Simulation summary

When SrCuScTe₂S in Cmcm, no. 63 is calculated with r2SCAN shifted to the HSE06 gap, the refractive index na at 589 nm is 3.47, the refractive index along the b axis at 589 nm is 3.36 and the refractive index along the c axis at 589 nm is 3.30.

We ran HSE on K₂TiI₂Cl₄ in I4/mmm, no. 139 and found that its calculated E_gap is 2.47 eV.

When Sr₂TiPt₄Ge₃ in P4̄m2, no. 115 is calculated with r²SCAN, the normalized volume derivative of the magnetic moment, (V/M)(dM/dV) is 1.68 and the B is 113 GPa.

We ran r²SCAN on Ca3MgAu2 in Immm and found that its volume is 26.4 A^3/atom.

When Rb₃Tl₃MgBr₈ in R3̄m, no. 166 is calculated with HSE, the calculated E_gap is 4.27 eV.

We ran r2SCAN shifted to the HSE06 gap on BaSrLaBiO₆ in Pc, no. 7 and found that its n(0) is 2.00, its clamped-ion dielectric permittivity ε(∞) is 4.01, its index of refraction at 589 nm is 2.06, its Δn (long-wavelength limit) is 0.038, its birefringence at 589 nm is 0.042 and its Abbe number Vd is 25.

When Na₃ScAl₂Se₆ in C2/m, no. 12 is calculated with r²SCAN, the Vzz(Sc) is 0.52 ×10²¹ V/m², the EFG asymmetry parameter η at the Sc site is 0.05, the abs(CQ) for Sc is 2.79 MHz, the highest pure quadrupole resonance frequency of scandium is 0.598 MHz, the Vzz(Al) is -0.07 ×10²¹ V/m² and the EFG asymmetry parameter η at the Al site is 0.47.

When C₈H₁₀BrN₃O₂ in Cc, no. 9 is calculated with r2SCAN+rVV10, the average net Bader charge per C atom is 0.56 e, the average net Bader charge per H atom is 0.28 e, the average net Bader charge per O atom is -1.25 e, the average net Bader charge per N atom is -1.34 e and the average net Bader charge per Br atom is -0.74 e.